DFT results

| Compound | Space group | System | Functional | Remark | Result |
|---|---|---|---|---|---|
| In5P4As | Imm2 | - | PBEsol | - | hole effective mass mh* harmonically averaged over directions 0.078 m_e; shear modulus (VRH average) 31.14 GPa; Hill-averaged Young's modulus 80.43 GPa; isotropic Poisson ratio (VRH) 0.291; theoretical Vickers hardness (Hv, empirical model) 4.703 GPa |
| La6N4SO | C2/m | - | PBEsol | without LO-TO splitting | highest phonon wavenumber at q = 0 (without LO–TO splitting) 395 cm^-1 |
| CoAlSi | P21/m | - | HSE06 | without LO-TO splitting | highest phonon wavenumber at q = 0 (without LO–TO splitting) 463 cm^-1 |
| InGaAsSb | P21/m | keeping the InGaPSb lattice | PBEsol | - | average distance from each atom to its closest neighbor 2.630 Å; average distance from the As site to its 5 nearest neighbors 2.588 Å |